{"formula": "Co20FeMnNi2", "sg": "Amm2", "xc": "MEAM (force field)", "shear modulus (VRH average) [GPa]": 84.39, "VRH Young's modulus [GPa]": 222.2, "maximum phonon frequency at Γ (simulation cell) [cm⁻¹]": 310.0, "mixing enthalpy with respect to Pmm2 FeCo10Ni and Pmm2 MnCo10Ni [meV per atom]": -2.045, "polycrystalline Poisson's ratio ν (Hill average)": 0.317, "polycrystalline P-wave velocity [km s⁻¹]": 5.990}